Simulation summary

## sapphire (Al2O3), F(O)-Cl(O) complex, charge +1, spin 1/2, about C1 symmetry, nucleus: Cl with 4 Al at 2.17 to 2.30 Å, part of the defect, 3.86 Å from the atom with the most spin
DFT-HSE06 results
remark: this charge is never the stable one
³⁵Cl quadrupole coupling constant: 15.5 MHz
ηQ: 0.55
Voronoi spin population of the atom: 0.024 electrons
s-orbital spin population in the atom's PAW sphere: 0.004 electrons
p contribution to the site's PAW-sphere spin magnetisation: 0.004 electrons
d contribution to the site's PAW-sphere spin magnetisation: 0.008 electrons